Simulation summary

## amorphous gallium zinc oxide with an atomic Ga:Zn ratio of 1:1, O atom (bonded to 1 Ga and 2 Zn; 3.05 Å from the defect) at an O vacancy with one H 4.0 Å away (charge -1; as H on metal; the missing O was bonded to 2 Ga and 2 Zn; the metals nearest to the vacant site are Ga at 1.3 Å, Zn at 1.8 Å, Zn at 2.1 Å, Zn at 3.2 Å and Zn at 3.4 Å)
r2SCAN results
remark: not checked against measurements; a learned potential made the glass; metals trap two of the electrons; without the cell's charged background, about 0.2 eV higher per unit of positive charge; with the core hole its sign may differ
initial-state chemical shift of the O 1s binding energy from its mean in the defect-free film: -0.49 eV
O 1s binding energy shift in the initial-state approximation, relative to the same atom without the defect: -0.01 eV

## NH3* dissociation to NH2* + H* on PF3/Ir(111) with 2.9 PF3 species/nm², lateral cell area: 1.03 nm²
harmonic transition-state theory on optB88-vdW//rev-vdW-DF2 results
remark: the same calculation in rev-vdW-DF2 missed its lab check on clean surfaces' barriers; any barrier to entering the layer is left out
log10(s_r) at 300 °C, with s_r the reactive sticking coefficient without blocking by the layer: -2.5

## reaction of HfF4 with CH3SH to form Hf(CH3S)F3 and HF in the gas phase
PBE0-D3(BJ)//ωB97X-D3(BJ) results
remark: the same calculation in ωB97M-V missed its lab check on transition metals' reaction enthalpies
ΔH_rxn at 298 K: 88.5 kJ/mol

## amorphous In-Ga-Zn oxide (In:Ga:Zn = 1:4:1), O atom (bonded to 1 In and 2 Ga; 3.57 Å from the defect) at interstitial H (charge -1; as a hydroxyl; nearest metals Zn at 2.4 Å, Ga at 2.5 Å, Zn at 2.6 Å, Ga at 2.6 Å and In at 3.1 Å)
HSE06 on r2SCAN geometries results
remark: such values missed their lab check; a learned potential made the glass; metals trap two of the electrons, and in HSE06 such forms are almost never as stable as charge +1; includes a lasting rearrangement of the glass
nuclear quadrupole coupling constant C_Q of ¹⁷O: 3.26 MHz

## α-quartz SiO2(0001) surface with 9.7 F atoms/nm², etch step (*O)2SiF2 + H(g) → (*O)SiHF2 + *O• (H• breaking the Si-O back bond, from the Si side), 1.44 nm² slab model
r2SCAN+rVV10 results
remark: this method missed its lab check on barriers; a lower path may exist; semilocal DFT tends to lower or remove radicals' barriers
intrinsic activation barrier (referenced to the adsorbed reactants): 2.26 eV
transition-state energy minus the sum of the isolated reactant energies: 2.19 eV
reverse barrier: 0.40 eV
overall forward barrier (maximum energy rise between any two states in reaction order): 2.26 eV

## interstitial Ni atom in organosilicate glass (SiCOH) with 25% CH2 bridges, q = +2, average of the lowest-energy sites of the cells
r2SCAN results
remark: this method missed its lab check; the glass is a bond-switching model
first-neighbour distance of the Ni atom: 1.97 Å

## monoclinic gallium(III) oxide, magnesium substitutional on gallium next to an iron substitutional on gallium (MgGa–FeGa), charge 0, spin 2, on the Ga site with 6 O at a mean 2.00 Å and the Ga site with 6 O at a mean 2.00 Å, about C1 symmetry, nucleus: Mg with 6 O at 1.99 to 2.16 Å, part of the defect, 3.05 Å from the atom with the most spin
HSE06 results
remark: the isotropic part lacks core polarization
isotropic HFCC of magnesium-25: -0.58 MHz
b(²⁵Mg) = (A∥ − a)/2: -0.20 MHz

## bare zinc-blende ZnS(110), Cl atom (in Cl3Si; bonded to Si; one of 2 alike) of reacted SiCl4 (split into Cl3Si (on S and Zn) and Cl (on Zn)), coverage 0.82 × 10¹⁴ cm⁻²
HSE06 ΔSCF on r2SCAN+rVV10 geometries results
remark: not checked against measurements; other products may be lower
Cl 2p3/2 BE shift (reference: Cl attached to Si in SiCl4 vapor): -1.64 eV

## interstitial H near the interface of HfO2 on In-terminated InP(001), 6.2 Å into the InP from interface 2, the lower cation-terminated (001) face of InP against HfO2, bonded to 1 P at charge +1, bonded to 1 In at charge -1
HSE06 results
remark: one site in one model; one charge is only metastable; its depth differs with its charge; this method missed its lab check; includes rebonding
optical (vertical) defect level for charge 0 → +1, referenced to the valence band edge of InP: 0.80 eV
lattice relaxation energy following the vertical 0 → +1 transition: 0.87 eV
mass-weighted structural difference between the equilibrium geometries in charge states +1 and 0: 12.8 amu^½ Å

## GaN(10-10), with one NH2 on each top Ga and one H on each top N, band of the Si-N stretch of NH bonded to Ga and Si (mixed with the skeletal bend at Si bonded to three C and N; one mode per cell) at the reacting site after the step N-H* + SiMe3(NMe2) → N-SiMe3* + HNMe2, 1.0 nm² cell
PBEsol results
remark: not checked against measurements; another conformer than in r2SCAN+rVV10; the product may have lower forms; rough, from few k-points
sum of the two in-plane components of the infrared intensity per cell: 110 km/mol

## InGaZnO4 in a low-density amorphous state at 5.53 g/cm³, O atom (of a hydroxyl; neighbours Ga at 1.92 Å (which has 5 O), Zn at 2.09 Å (4 O), Zn at 2.13 Å (4 O); H at 0.979 Å; 0.98 Å from the defect) at interstitial H (charge +1; as a hydroxyl; nearest metals Zn at 2.4 Å, Zn at 2.4 Å, Zn at 2.4 Å, Ga at 2.4 Å and In at 2.7 Å), spectrum broadened by 1 eV, photon energies calibrated using the experimental ZnO peak
r2SCAN with a full core hole results
remark: not checked against measurements; a learned potential made the glass
cross section at the 1st of 2 maxima in the O K-edge NEXAFS spectrum: 1.54 Mb
O K-edge absorption cross section at the 2nd of 2 peaks: 1.43 Mb

## 4H-SiC in P63mc, Al on Si's site next to vanadium (V, which isn't a vacancy) on Si's site, 4H polytype, charge -1, spin 1/2, on the hexagonal site of Si and the quasi-cubic site of Si, about Cs symmetry, nucleus: Si with 4 C at 1.84 to 1.90 Å, 3.11 Å from the atom with the most spin, mean of 2 alike
PBEsol on HSE06 geometries results
site spin magnetisation (Voronoi-cell integration): 0.009 electrons

## fluorinated bixbyite In2O3(111) at a bridging F coverage of 3.4 nm⁻², surface In atom (bonded to 5 O, and to Cl of the adsorbate; 1.3 Å below the adsorbate-free surface's top heavy atom) beside reacted SiMe3Cl (split into C3H9FSi (with F from the slab, with no bond to the surface) and Cl (on In)), coverage 0.56 × 10¹⁴ cm⁻²
r2SCAN ΔSCF on r2SCAN+rVV10 geometries results
remark: its lab check passed, but had no case like this; its calibration, in a metal, may not carry over; other products may be lower
In 3d5/2 binding energy (referenced to the vacuum level of the adsorbate-free surface, calibrated to one measured line): 450.06 eV

## aqueous Si-O scission with OH⁻ as the etching species (Si(OH)3-OSi(OSiH3)3 cluster for SiO2), plus 3 explicit H2O, etchant conc. 1 M, proceeding associatively
ωB97M-V/SMD//B3LYP-D4 results
remark: this method missed its lab check
gas-phase electronic contribution to ΔG‡ at 25 °C: 34.6 kJ/mol
contribution of implicit solvation to the free energy of activation at 25 °C: 19.8 kJ/mol
ZPE correction to the activation free energy at 25 °C: -8.9 kJ/mol
thermal enthalpy correction to ΔG‡ (excluding ZPE) at 25 °C: -3.8 kJ/mol
entropic barrier −TΔS‡ at 25 °C: 10.4 kJ/mol

## amorphous In-Ga-Zn oxide (In:Ga:Zn = 3:1:2), Zn atom (bonded to 5 O and 1 H; to 5 O without the defect; 1.81 Å from the defect) at an O vacancy with one H 2.3 Å away (charge -1; as H on metal; the missing O was bonded to 3 In and 1 Ga; the metals nearest to the vacant site are Ga at 1.8 Å, In at 2.1 Å, In at 2.3 Å, In at 2.7 Å and Zn at 3.0 Å)
HSE06 on r2SCAN geometries results
remark: such values missed their lab check; a learned potential made the glass; the structure isn't a minimum in HSE06; it may ionize in a larger cell; metals trap two of the electrons, and in HSE06 such forms are almost never as stable as charge +1
C_Q(⁶⁷Zn): -16.3 MHz

## hafnium silicate (HfSiO4) in No. 141, oxygen vacancy next to a fluorine substitutional on oxygen (VO–FO), charge 0, spin 1/2, about Cs symmetry, nucleus: Hf with 6 O at 2.09 to 2.26 Å and 1 F at 2.27 Å, 3.05 Å from the atom with the most spin
PBEsol on HSE06 geometries results
remark: this charge is never the stable one
site spin magnetisation (Voronoi-cell integration): 0.163 electrons